Simulation summary

Compound & Symmetry & Case & Method & Remark & Result \\
\hline
the aqueous cleavage of the Zr-O bond of Zr(OH)2F-OZr(OH)3 (a cluster model of ZrO2) by H2O2 (keeping its O-O bond) & - & 3 further explicit waters, etchant at 1 mol/L, a path on which the metal first binds the new group & LC-ωPBE-D3(BJ)/SMD//B3LYP-D4 & this method missed its lab check; in ωB97M-V/SMD it lies below a neighboring minimum, so is no barrier from that side; includes the metal's uptake of water; the metal may hold too few waters; forms with a further bridge, which can be much lower, were left out & Gibbs free energy of TS3 (H transfer) relative to the separated reactants at 25 °C -90.1 kJ/mol \\
TaCl$_{5}$ adsorbed on hydroxylated monoclinic HfO$_{2}$(001) with 7.6 × 10¹⁴ bridging OH per cm² & - & adsorbed without dissociation, 0.95/nm² & r2SCAN+rVV10 & - & Bader charge on the adsorbate (net, positive for electron loss) -0.23 e; vacuum level shift upon adsorption 1.05 eV \\
gaseous Co(SiCl3) & - & name: (trichlorosilyl)cobalt & binary-encounter-Bethe (BEB) theory on G0W0 levels//ωB97X-D3(BJ) & not checked against measurements & Maxwellian-averaged ionization rate coefficient at an electron temperature of 2 eV 6e-16 m³/s; Maxwellian-averaged ionization rate coefficient at an electron temperature of 3 eV 4.7e-15 m³/s; Maxwellian-averaged ionization rate coefficient at an electron temperature of 5 eV 2.9e-14 m³/s; Maxwellian-averaged ionization rate coefficient at an electron temperature of 10 eV 1.4e-13 m³/s \\
MgO & - & Li$_{Mg}$, charge 0, spin 1/2, about C4v symmetry, nucleus: O with 6 Mg at 2.08 to 2.14 Å, 2.94 Å from the atom with the most spin, mean of 4 alike & HSE06 & HSE06, which gave the structure, may spread the hole too far & p-projected spin magnetization within the atom's PAW sphere 0.030 electrons \\
amorphous 5:1:6 indium-gallium-zinc oxide & - & O atom (neighbours Zn at 1.98 Å (which has 4 O), Zn at 1.98 Å (4 O), Zn at 2.07 Å (4 O), In at 2.17 Å (5 O); 2.45 Å from the defect) at an O vacancy holding one H (charge +1; as H on metal; the missing O was bonded to 2 In and 2 Zn; nearest metals In at 1.8 Å, In at 2.1 Å, Zn at 2.4 Å, Zn at 2.7 Å and Zn at 2.9 Å) & HSE06 on r2SCAN geometries & such values missed their lab check; a learned potential made the glass; includes a lasting rearrangement of the glass & ¹⁷O quadrupolar coupling constant C_Q 2.55 MHz; quadrupole asymmetry parameter η 0.50 \\
α-Al2O3 & R-3c & C on O's site next to Ca on Al's site, in its lowest form at each charge & r²SCAN & not checked against measurements & defect relaxation volume in charge state +1 at E$_{F}$ = E$_{VBM}$ 18.6 Å3; V$_{rel}$ (q = +1, E$_{F}$ = CBM) 26.6 Å3; rate of change of the formation energy with equibiaxial tensile strain in (001), charge +1, Fermi level at the top of the valence band -265 meV/%; dE_f/dε for uniaxial stress ∥ [100] (ε > 0 in tension, q = +1, E$_{F}$ = E$_{VBM}$, min. over orientations) -126 meV/%; strain coefficient of the formation energy (tension positive) for uniaxial loading along [100] with free lateral relaxation, most positive over orientations, charge +1, Fermi level at E$_{V}$ -76 meV/% \\
amorphous InGaZnO$_{4}$ with a surface OH density of 6.9 nm⁻² & - & band of the W-F stretch of F bonded to W (the lower in wavenumber of 2 such; one mode per cell) at the reacting site after the step O-H* + O-WF5* → (O)2WF4* + HF (earlier: WF6 binds at O-H and loses F as HF), simulation cell of 1.2 nm² & GGA-PBEsol & not checked against measurements; one small patch, and a learned potential made the glass; the product may have lower forms; rough, from few k-points & infrared band strength per cell, summed over the two in-plane axes 410 km/mol \\
gas-phase oxidative addition of GeH4 to PtCl2(CO)2 to form PtH(GeH3)Cl2(CO)2 & - & - & CCSD(T)//ωB97X-D3(BJ) & the same calculation in ωB97M-V missed its lab check on transition metals' reaction enthalpies & molar reaction enthalpy Δ$_{r}$H at T = 298 K 14.6 kJ/mol \\